Calculated properties

At the rev-vdW-DF2 level, SiMe3(NMe2) adsorbed on bare cubic TaN(100), distorted (coverage 0.65 per nm², reacted: split into SiC3H9 (on N) and C2H6N (on Ta), 1 Si-N bond opened) (remark: the same calculation in r2SCAN+rVV10 missed its lab check; the thin slab distorts; the surface is metastable, as it has a lower form; other products may be lower) shows a reactive adsorption energy E_ads vs. gas-phase adsorbate (more negative = stronger binding) of -1.17 eV.
At the HSE06-D3//r²SCAN+rVV10 level, the SiH4/amorphous InGaZnO4 adsorption system with a bare substrate (coverage 0.86 per nm², reacted: split into SiH3 (on O) and H (on Ga), 1 Si-H bond opened) (remark: not checked against measurements; one small patch, and a learned potential made the glass; other products may be lower) shows a reactive adsorption energy E_ads vs. gas-phase adsorbate (more negative = stronger binding) of -2.14 eV.
According to ωB97M-V//r²SCAN+rVV10, AlMe3 adsorbed on Si(100)-(2×1), with one OH and one H on each dimer, and every OH on the same side of the row (coverage 0.85 per nm², reacted: split into AlC2H7O (with OH from the surface, on O) and CH3 (on Si), 1 Al-C bond opened) (remark: not checked against measurements; counts from the monomer, though the vapour can be largely dimers; other products may be lower) has a reactive adsorption energy E_ads vs. gas-phase adsorbate (more negative = stronger binding) of -2.00 eV.
According to vdW-DF2, HfCp(NMe2)3 adsorbed on bare RuAl(110) (coverage 1.00 per nm², reacted: split into HfC11H22N3 (on Al and Ru) and H (on Ru), 4 Hf-C and 1 C-H bonds opened) (remark: the same calculation in r2SCAN+rVV10 missed its lab check; other products may be lower) has a reactive adsorption energy E_ads vs. gas-phase adsorbate (more negative = stronger binding) of -1.05 eV.